First-principles data

As2O5 [Fdd2]
functional: revPBE
computed max. energy gap near EF: 2.227 eV
computed HOMO-LUMO energy gap ΔEHL: 2.227 eV

B82-AlZr2, neutral zirconium vacancy (11-fold site), 36-atom cell
functional: PBE
density of states within about 0.4 eV of the Fermi energy: 0.967 states/eV per atom

MoFe2B4 [Immm], (001) surface, 12.5 Å film
functional: PBEsol
vacuum work function: 4.71 eV

Zn2CdMgO4 [Cm, No. 8], (0 1 0) slab, 5.1 Å film
functional: HSE06@PBE
EA: 4.10 eV

SnGe [R-3m, No. 166], (0001) slab, 14.3 Å film, hydrogen-capped
functional: LDA
vacuum work function: 4.56 eV

Bi2VMn [P-3m1, No. 164]
functional: PET-OMat-S (machine-learned potential)
ΔHf: 0.29 eV/atom

Ti2LaKO6 [Amm2, No. 38]
functional: PBE
lattice parameter along the a axis: 7.857 Å
unit cell dimension b: 5.584 Å
lattice parameter c: 5.605 Å

wurtzite gallium nitride, neutral nitrogen self-interstitial, 36-atom cell
functional: PBE
total magnetic moment per cell: 1 μ_B
largest single-site spin moment (m_max): 0.272 μ_B

PdCo2 [I4/mmm, No. 139], (1 1 0) slab, 5.6 Å film
functional: MEAM (force field)
γ_surf: 2.18 J m⁻²

Al2LuScO6 [P-3m1, No. 164], chlorine substitutional on oxygen (site 1 of 3), 1 in 18
functional: SevenNet-0 (machine-learned potential)
substitution energy: 4.52 eV

rock-salt lanthanum monoselenide, neutral selenium vacancy, 32-atom cell, La-rich
functional: SevenNet-l3i5 (machine-learned potential)
ΔEf: 0.67 eV

CaAg [Cmcm], (001) surface, 13.7 Å film
functional: PBEsol
vacuum work function: 3.12 eV

NiFeB2 [Amm2, No. 38]
functional: PBEsol
volume per atom: 7.8 Å3/atom

TiMoAl6 [C2/m], (010) surface, 5.7 Å film
functional: rev-vdW-DF2
vacuum work function: 4.66 eV

wurtzite indium nitride, (10-10) slab, 12.3 Å film
functional: PBE
EA: 4.87 eV
measured: InN (P63mc): electron affinity = 5.8 eV (approximate value)

titanium monosilicide [Cmmm, No. 65], (0 1 0) slab, 8.2 Å film
functional: PBEsol
mean NN distance: 2.624 Å
z_max − z_min of the slab's atomic positions: 6.151 Å
minimum nearest-neighbour distance: 2.623 Å